[r2SCAN, against HSE06's band edges] zinc silicate [#61], F interstitial: acceptor ionisation energy (EA − EV) = 1.90 eV, distance of the deepest charge transition level from the closer band edge = 1.90 eV